{"formula": "tetragonal IrPt3(100) surface", "sg": "#129", "case": "d_slab = 8.2 Å", "xc": "DFT (PBEsol)", "work function [eV]": 5.39}
{"formula": "orthorhombic VTiSi4(110) surface", "sg": "#22", "case": "d_slab = 6.0 Å", "xc": "r2SCAN meta-GGA", "work function [eV]": 4.33}
{"formula": "La3B4", "sg": "Immm", "case": "(100) surface, 4.8 Å film", "xc": "DFT (PBEsol)", "work function [eV]": 2.57}
{"formula": "Au3In", "case": "slab cut parallel to the (001) plane, approximately 10 Å thick, with Al on the outermost In sites", "xc": "BEEF-vdW", "work function [eV]": 5.29}
{"formula": "tetragonal Y2AuSi2(100) surface", "sg": "#127", "case": "d_slab = 10.2 Å", "xc": "r2SCAN meta-GGA", "work function [eV]": 3.04}
{"formula": "MgRu2Ge2", "sg": "I4/mmm", "case": "(100) surface, 6.3 Å film", "xc": "r²SCAN+SOC", "work function [eV]": 4.47}
{"formula": "Ca2MgPt2", "case": "slab cut parallel to the (100) plane, thickness: approx. 9 Å", "xc": "MGGAC", "work function [eV]": 3.33}
{"formula": "orthorhombic Hf2O(001) surface", "sg": "#58", "case": "d_slab = 7.9 Å", "xc": "vdW-DF-cx", "work function [eV]": 2.93}
{"formula": "Nb2VC2", "case": "slab cut parallel to the (001) plane, roughly 11 angstroms thick, using the ordered phase's crystallographic axes, outermost vanadium atoms replaced by chromium", "xc": "DFT (PBEsol)", "work function [eV]": 3.81}
{"formula": "SrAgAl2Si", "sg": "Imm2", "case": "(010) surface, 4.4 Å film", "xc": "HSE06 hybrid DFT", "work function [eV]": 3.40}
{"formula": "CoPt5", "sg": "P-62m", "case": "(10-10) surface, 12.3 Å film", "xc": "DFT (PBEsol)", "work function [eV]": 5.36}
{"formula": "monoclinic V6Mo2Mn(010) surface", "sg": "#12", "case": "d_slab = 6.4 Å", "xc": "r2SCAN meta-GGA", "work function [eV]": 4.89}
{"formula": "tetragonal BaCu2GaS4(100) surface", "sg": "#121", "case": "d_slab = 12.7 Å", "xc": "DFT (PBEsol)", "work function [eV]": 5.19}
{"formula": "NbPd2", "case": "slab cut parallel to the (110) plane, approximately 9 Å thick, with Hf on the outermost Nb sites", "xc": "HSE06 hybrid DFT", "work function [eV]": 4.16}
{"formula": "W3GeSi5", "case": "slab cut parallel to the (110) plane, thickness: approx. 9 Å", "xc": "BEEF-vdW", "work function [eV]": 4.61}
{"formula": "RuIr3", "sg": "P4/mmm", "case": "(110) surface, 3.8 Å film", "xc": "mBEEF", "work function [eV]": 5.68}
{"formula": "tetragonal BaFeCoP2(100) surface", "sg": "#119", "case": "d_slab = 3.7 Å", "xc": "HSE12s", "remark": "doubtful", "work function [eV]": 4.01}
{"formula": "orthorhombic ScNbB3(001) surface", "sg": "#63", "case": "d_slab = 10.9 Å", "xc": "HSE06 hybrid DFT", "work function [eV]": 3.83}
{"formula": "monoclinic Ni3AgSn2Bi(010) surface", "sg": "#8", "case": "d_slab = 4.2 Å", "xc": "r²SCAN+rVV10", "work function [eV]": 4.50}
{"formula": "tetragonal BaMnP(100) surface", "sg": "#129", "case": "d_slab = 5.7 Å", "xc": "DFT (PBEsol)", "work function [eV]": 2.81}
{"formula": "trigonal Ti3MoAl2(10-10) surface", "sg": "#164", "case": "d_slab = 11.6 Å", "xc": "r2SCAN meta-GGA", "work function [eV]": 3.98}
{"formula": "monoclinic Pd5AuIn6(001) surface", "sg": "#10", "case": "d_slab = 14.0 Å", "xc": "HSEsol", "work function [eV]": 4.62}
{"formula": "AgCu4Al2", "case": "(100) film, about 8 Å thick (on the ordered crystal's own axes), with Ir for the outermost Ag", "xc": "r2SCAN meta-GGA", "work function [eV]": 4.36}
{"formula": "hexagonal Ti4InSiC2(11-20) surface", "sg": "#187", "case": "d_slab = 4.6 Å", "xc": "vdW-DF2", "work function [eV]": 3.99}